Calculated properties

Crystal  Space group  Case  Functional  Ionisation energy [eV]
MgCuP (110) surface  No. 216  4.1 Å slab  N12-SX  3.69
In₃AlN₂As₂ (010) surface  No. 8  3.6 Å slab  HSE06  5.79